First-principles data

1. amorphous In-Ga oxide (In:Ga = 1:2), O atom (bonded to 2 In and 2 Ga at 1.85 to 2.21 Å), defect-free, quenched sample 5: HSE06 on r2SCAN geometries (remark: such values missed their lab check; a learned potential made the glass) ¹⁷O quadrupole coupling constant (C_Q) -2.17 MHz
2. amorphous oxide of Ga and Zn in the atomic ratio 2:1, O atom (bonded to 3 Ga; 3.14 Å from the defect) at interstitial H (charge +1; as a hydroxyl; nearest metals Ga at 2.5 Å, Zn at 2.6 Å, Ga at 3.2 Å, Zn at 3.3 Å and Ga at 3.3 Å): HSE06 on r2SCAN geometries (remark: such values missed their lab check; a learned potential made the glass; includes a lasting rearrangement of the glass) ¹⁷O quadrupole coupling constant (C_Q) 6.14 MHz
3. amorphous oxide of Ga and Zn in the atomic ratio 5:1, O atom (bonded to 3 Ga; 2.68 Å from the defect) at interstitial H (charge -1; as H on metal; nearest metals Zn at 1.6 Å, Ga at 1.8 Å, Ga at 2.7 Å, Ga at 2.8 Å and Ga at 2.8 Å): HSE06 on r2SCAN geometries (remark: such values missed their lab check; a learned potential made the glass; usually not the lowest form at this charge) ¹⁷O quadrupole coupling constant (C_Q) 5.85 MHz
4. amorphous In-Ga-Zn oxide (In:Ga:Zn = 4:1:1), O atom (bonded to 2 In and 1 Ga; to 3 In and 1 Ga without the defect; 2.90 Å from the defect) at an O vacancy holding two H (charge +2; as one H on metal and a hydroxyl; the missing O was bonded to 3 In; nearest metals In at 2.1 Å, In at 2.1 Å, In at 2.2 Å, In at 3.0 Å and In at 3.5 Å): LAK on r2SCAN geometries (remark: such values missed their lab check; a learned potential made the glass; the structure isn't a minimum in HSE06) ¹⁷O quadrupole coupling constant (C_Q) 3.27 MHz
5. amorphous oxide of In and Ga in the atomic ratio 3:1, O atom (bonded to 2 In and 1 Ga at 1.88 to 2.13 Å), defect-free, quenched sample 8: HSE06 on r2SCAN geometries (remark: such values missed their lab check; a learned potential made the glass) ¹⁷O quadrupole coupling constant (C_Q) 3.68 MHz
6. a-In–Ga–Zn–O with cation ratio In:Ga:Zn = 2:1:3, O atom (bonded to 3 In and 1 Zn; 3.28 Å from the defect) at an O vacancy (charge 0; the missing O was bonded to 2 In, 1 Ga and 1 Zn; nearest metals In at 2.3 Å, In at 2.4 Å, Zn at 2.5 Å, Ga at 3.0 Å and Zn at 3.2 Å): HSE06 on r2SCAN geometries (remark: such values missed their lab check; a learned potential made the glass) ¹⁷O quadrupole coupling constant (C_Q) 2.70 MHz
7. amorphous In-Ga-Zn oxide (In:Ga:Zn = 3:2:1), O atom (bonded to 3 In and 1 Ga at 1.91 to 2.20 Å), defect-free, quenched sample 5: HSE06 on r2SCAN geometries (remark: such values missed their lab check; a learned potential made the glass) ¹⁷O quadrupole coupling constant (C_Q) -2.53 MHz
8. amorphous In-Ga-Zn oxide (In:Ga:Zn = 10:1:1), O atom (bonded to 3 In and 1 Zn; 3.49 Å from the defect) at an O vacancy holding two H (charge +2; as one H on metal and a hydroxyl; the missing O was bonded to 3 In and 1 Ga; nearest metals Ga at 1.8 Å, In at 2.2 Å, In at 2.5 Å, In at 2.8 Å and In at 3.6 Å): HSE06 on r2SCAN geometries (remark: such values missed their lab check; a learned potential made the glass; includes a lasting rearrangement of the glass) ¹⁷O quadrupole coupling constant (C_Q) 3.48 MHz
9. amorphous oxide of In and Ga in the atomic ratio 1:1, O atom (bonded to 3 In; 3.36 Å from the defect) at an O vacancy (charge +2; the missing O was bonded to 1 In and 2 Ga; nearest metals In at 2.4 Å, Ga at 2.9 Å, In at 3.3 Å, Ga at 3.4 Å and Ga at 3.5 Å): LAK on r2SCAN geometries (remark: such values missed their lab check; a learned potential made the glass; includes a lasting rearrangement of the glass) ¹⁷O quadrupole coupling constant (C_Q) 4.59 MHz
10. amorphous oxide of Ga and Zn in the atomic ratio 1:2, O atom (bonded to 1 Ga and 2 Zn at 1.79 to 1.93 Å), defect-free, quenched sample 6: r2SCAN meta-GGA (remark: such values missed their lab check; a learned potential made the glass) ¹⁷O quadrupole coupling constant (C_Q) 4.62 MHz, asymmetry ηQ of the quadrupole coupling tensor 0.56
11. amorphous In-Ga-Zn oxide (In:Ga:Zn = 1:4:1), O atom (bonded to 2 Ga and 1 Zn; to 2 Ga and 2 Zn without the defect; 2.62 Å from the defect) at an O vacancy holding one H (charge -1; as H on metal; the missing O was bonded to 1 In, 1 Ga and 2 Zn; nearest metals Zn at 1.9 Å, Zn at 2.0 Å, Ga at 2.2 Å, In at 2.2 Å and Ga at 3.4 Å): HSE06 on r2SCAN geometries (remark: such values missed their lab check; a learned potential made the glass; metals trap two of the electrons, and in HSE06 such forms are almost never as stable as charge +1; includes a lasting rearrangement of the glass) ¹⁷O quadrupole coupling constant (C_Q) 5.09 MHz
12. amorphous InGaZnO4 generated with a cooling rate of 3 K/ps, O atom (bonded to 1 In and 2 Ga at 1.83 to 2.31 Å), defect-free, quenched sample 6: r2SCAN meta-GGA (remark: such values missed their lab check; a learned potential made the glass; the sign means little, as η is near 1) ¹⁷O quadrupole coupling constant (C_Q) -4.15 MHz, asymmetry ηQ of the quadrupole coupling tensor 0.91
13. a-In–Ga–Zn–O with cation ratio In:Ga:Zn = 2:1:2, O atom (bonded to 3 In and 1 Zn; 3.26 Å from the defect) at an O vacancy holding one H (charge +1; as H on metal; the missing O was bonded to 1 Ga and 3 Zn; nearest metals Zn at 2.0 Å, Zn at 2.2 Å, Ga at 2.3 Å, Zn at 2.7 Å and Zn at 3.3 Å): HSE06 on r2SCAN geometries (remark: such values missed their lab check; a learned potential made the glass) ¹⁷O quadrupole coupling constant (C_Q) -2.24 MHz
14. amorphous oxide of In and Ga in the atomic ratio 2:1, O atom (bonded to 3 In and 1 Ga at 1.92 to 2.34 Å), defect-free, quenched sample 4: HSE06 on r2SCAN geometries (remark: such values missed their lab check; a learned potential made the glass) ¹⁷O quadrupole coupling constant (C_Q) 3.42 MHz
15. amorphous Ga-Zn oxide (Ga:Zn = 1:1), O atom (bonded to 1 Ga and 2 Zn; to 1 Ga and 3 Zn without the defect; 3.89 Å from the defect) at interstitial H (charge -1; as a hydroxyl; nearest metals Zn at 2.4 Å, Zn at 2.5 Å, Ga at 2.6 Å, Ga at 2.7 Å and Zn at 2.7 Å): r2SCAN meta-GGA (remark: such values missed their lab check; a learned potential made the glass; metals trap two of the electrons; includes a lasting rearrangement of the glass) ¹⁷O quadrupole coupling constant (C_Q) 4.42 MHz, asymmetry ηQ of the quadrupole coupling tensor 0.79
16. a-In–Ga–Zn–O with cation ratio In:Ga:Zn = 3:1:1, O atom (bonded to 2 In, 1 Ga and 1 Zn at 1.88 to 2.53 Å), defect-free, quenched sample 6: HSE06 on r2SCAN geometries (remark: such values missed their lab check; a learned potential made the glass; the sign means little, as η is near 1) ¹⁷O quadrupole coupling constant (C_Q) 2.94 MHz
17. amorphous In-Ga oxide (In:Ga = 1:5), O atom (bonded to 1 In and 2 Ga; 2.60 Å from the defect) at an O vacancy holding one H (charge -1; as H on metal; the missing O was bonded to 1 In and 2 Ga; nearest metals Ga at 1.7 Å, In at 1.8 Å, Ga at 2.2 Å, Ga at 3.2 Å and Ga at 3.3 Å): HSE06 on r2SCAN geometries (remark: such values missed their lab check; a learned potential made the glass; metals trap two of the electrons, and in HSE06 such forms are almost never as stable as charge +1) ¹⁷O quadrupole coupling constant (C_Q) 6.31 MHz
18. a-In–Ga–Zn–O with cation ratio In:Ga:Zn = 1:3:2, O atom (bonded to 2 In, 1 Ga and 1 Zn; to 2 In and 1 Ga without the defect; 3.89 Å from the defect) at interstitial H (charge -1; as a hydroxyl; nearest metals Ga at 2.3 Å, Zn at 2.4 Å, Zn at 2.7 Å, In at 2.8 Å and Ga at 2.8 Å): LAK on r2SCAN geometries (remark: such values missed their lab check; a learned potential made the glass; metals trap two of the electrons, and in HSE06 such forms are almost never as stable as charge +1; includes a lasting rearrangement of the glass) ¹⁷O quadrupole coupling constant (C_Q) 4.25 MHz
19. a-In–Ga–Zn–O with cation ratio In:Ga:Zn = 1:1:2, O atom (neighbours Ga at 1.83 Å (which has 4 O), Zn at 1.89 Å (3 O), In at 2.11 Å (5 O); 3.67 Å from the defect) at an O vacancy (charge +2; the missing O was bonded to 1 In and 2 Zn; nearest metals Zn at 2.0 Å, Zn at 2.4 Å, In at 2.7 Å, Ga at 3.1 Å and Ga at 3.5 Å): HSE06 on r2SCAN geometries (remark: such values missed their lab check; a learned potential made the glass) ¹⁷O quadrupole coupling constant (C_Q) 5.61 MHz, asymmetry ηQ of the quadrupole coupling tensor 0.39
20. amorphous Ga2O3, O atom (bonded to 3 Ga; 3.20 Å from the defect) at an O vacancy holding two H (charge 0; as two H on metals; the missing O was bonded to 3 Ga; nearest metals Ga at 1.7 Å, Ga at 2.1 Å, Ga at 2.9 Å, Ga at 3.2 Å and Ga at 3.5 Å): HSE06 on r2SCAN geometries (remark: such values missed their lab check; a learned potential made the glass) ¹⁷O quadrupole coupling constant (C_Q) 5.92 MHz
21. amorphous oxide of In and Zn in the atomic ratio 1:5, O atom (bonded to 4 Zn; 2.69 Å from the defect) at two interstitial H from a split H2 (charge 0; as one H on metal and a hydroxyl; the metals nearest to either H are Zn at 1.7 Å, Zn at 1.7 Å, Zn at 2.3 Å, Zn at 2.4 Å and Zn at 2.6 Å): r2SCAN meta-GGA (remark: such values missed their lab check; a learned potential made the glass) ¹⁷O quadrupole coupling constant (C_Q) 2.62 MHz, asymmetry ηQ of the quadrupole coupling tensor 0.81
22. amorphous In2O3, O atom (bonded to 4 In; 3.50 Å from the defect) at an O vacancy with one H 3.8 Å away (charge -1; as H on metal; the missing O was bonded to 3 In; the metals nearest to the vacant site are In at 1.8 Å, In at 1.9 Å, In at 2.2 Å, In at 3.5 Å and In at 3.5 Å): r2SCAN meta-GGA (remark: such values missed their lab check; a learned potential made the glass; it may ionize in a larger cell; metals trap two of the electrons, and in HSE06 such forms are almost never as stable as charge +1) ¹⁷O quadrupole coupling constant (C_Q) -1.96 MHz, asymmetry ηQ of the quadrupole coupling tensor 0.41
23. a-In–Ga–Zn–O with cation ratio In:Ga:Zn = 2:3:1, O atom (bonded to 1 In and 2 Ga at 1.80 to 2.19 Å), defect-free, quenched sample 4: r2SCAN meta-GGA (remark: such values missed their lab check; a learned potential made the glass) ¹⁷O quadrupole coupling constant (C_Q) 5.59 MHz, asymmetry ηQ of the quadrupole coupling tensor 0.32
24. a-In–Ga–Zn–O with cation ratio In:Ga:Zn = 1:3:6, O atom (bonded to 1 In, 1 Ga and 1 Zn at 1.80 to 2.20 Å), defect-free, quenched sample 8: HSE06 on r2SCAN geometries (remark: such values missed their lab check; a learned potential made the glass) ¹⁷O quadrupole coupling constant (C_Q) 3.40 MHz
25. amorphous oxide of In and Zn in the atomic ratio 5:1, O atom (bonded to 4 In; 3.80 Å from the defect) at interstitial H (charge +1; as a hydroxyl; nearest metals Zn at 2.4 Å, In at 2.7 Å, In at 2.8 Å, In at 3.0 Å and In at 3.5 Å): r2SCAN meta-GGA (remark: such values missed their lab check; a learned potential made the glass) ¹⁷O quadrupole coupling constant (C_Q) 2.73 MHz, asymmetry ηQ of the quadrupole coupling tensor 0.18
26. amorphous oxide of In and Zn in the atomic ratio 1:1, O atom (neighbours Zn at 1.96 Å (which has 4 O), In at 2.11 Å (5 O), In at 2.17 Å (4 O), In at 2.37 Å (6 O); 2.52 Å from the defect) at an O vacancy (charge +2; the missing O was bonded to 4 In; nearest metals In at 2.2 Å, In at 2.3 Å, In at 2.4 Å, In at 2.8 Å and Zn at 3.2 Å): HSE06 on r2SCAN geometries (remark: such values missed their lab check; a learned potential made the glass) ¹⁷O quadrupole coupling constant (C_Q) -3.02 MHz, asymmetry ηQ of the quadrupole coupling tensor 0.61
27. amorphous oxide of In and Zn in the atomic ratio 2:1, O atom (bonded to 2 In and 2 Zn at 1.95 to 2.42 Å), defect-free, quenched sample 3: r2SCAN meta-GGA (remark: such values missed their lab check; a learned potential made the glass; the sign means little, as η is near 1) ¹⁷O quadrupole coupling constant (C_Q) 1.68 MHz, asymmetry ηQ of the quadrupole coupling tensor 0.91
28. amorphous oxide of Ga and Zn in the atomic ratio 1:5, O atom (bonded to 2 Ga and 1 Zn at 1.84 to 1.95 Å), defect-free, quenched sample 5: r2SCAN meta-GGA (remark: such values missed their lab check; a learned potential made the glass) ¹⁷O quadrupole coupling constant (C_Q) 4.09 MHz, asymmetry ηQ of the quadrupole coupling tensor 0.79
29. a-In–Ga–Zn–O with cation ratio In:Ga:Zn = 2:1:1, O atom (bonded to 1 In, 1 Ga and 2 Zn; 2.60 Å from the defect) at an O vacancy holding one H (charge -1; as H on metal; the missing O was bonded to 2 In and 1 Ga; nearest metals In at 2.0 Å, In at 2.1 Å, Ga at 2.1 Å, Zn at 2.7 Å and Zn at 3.2 Å): LAK on r2SCAN geometries (remark: such values missed their lab check; a learned potential made the glass; it may ionize in a larger cell; metals trap two of the electrons, and in HSE06 such forms are almost never as stable as charge +1) ¹⁷O quadrupole coupling constant (C_Q) -3.19 MHz